Calculated properties

## rhombohedral lithium scandium sulfide LiScS$_2$ (space group R$\bar{3}$m, #166), -3% isotropic strain within the (0001) plane
DFT (PBEsol) results
strain energy E$_s$: 16.24 meV atom⁻¹
⟨σ$_∥$⟩ (tension positive): -5.204 GPa

## hexagonal BN, ε = +2% along [1$\bar{1}$00], all other strain components zero
rev-vdW-DF2 results
lowest ω$_{opt}$(Γ) (< 0 if imaginary): 35.74 1/cm

## tetragonal La-Al-Sn compound La$_6$AlSn (space group P4/mmm, #123)
PET-OMat-S (machine-learned potential) results
incompressibility: 39 GPa

## tetragonal BeSeO$_4$ (space group I$\bar{4}$, #82)
r2SCAN meta-GGA results
E$_{form}$: -1.43 eV per atom
lab value: BeSeO4 (phase not stated): formation enthalpy = -890.36 kJ/mol (298.15 K)